{"compound": "MgN₄SiSnZn", "space_group": "I4̄", "method": "vdW-DF2", "remark": "doubtful: it includes the strain energy of another functional's geometry", "energy relative to the composition-weighted average of Mg₂SnSiN₄ and Zn₂SnSiN₄ in their I4̄ forms [meV per atom]": -5.295}